First-principles data

crystal; system; functional; remark; parent bulk phase energy with the monoclinic (P21/c) bulk set to zero [meV per cation]
isolated slab with 8 metal-atom layers built from bulk ferroelectric Pca21 HfO2 in the (101) orientation; polar axis c, with 5 H2O taken up on each face per 36 Å² cell; r2SCAN+rVV10; not checked against measurements; 44.8
isolated slab with 12 metal-atom layers built from bulk ferroelectric Pca21 Hf0.5Zr0.5O2 in the (011) orientation; polar axis c, Hf and Zr in alternate planes, bare, faces named by its polarization as cut; r2SCAN+rVV10; not checked against measurements; 38.7
free-standing ZrO2 slab (parent phase: non-polar orthorhombic Pbcn, orientation: (111), cation layers: 5); indexed on a 5.0 × 5.6 × 5.2 Å cell, bare; LDA on r2SCAN+rVV10 geometries; not checked against measurements; 198.1